Computed values

## HCOOH* dissociation to HCOO* + H* on N(CH3)2/Mo(110) with 4.5 N(CH3)2 species/nm², slab area 1.12 × 10⁻¹⁴ cm² per cell
harmonic transition-state theory on optB88-vdW//rev-vdW-DF2 results
remark: the same calculation in rev-vdW-DF2 missed its lab check on clean surfaces' barriers; the layer rearranges into a higher form than its reference, and a lower one may exist; the barrier may be too high, as the path starts above the reactants' lowest state
lg(k_fwd/s⁻¹) at 200 °C: 10.1
lg(k_fwd/s⁻¹) at 300 °C: 10.7
lg(k_fwd/s⁻¹) at 400 °C: 11.2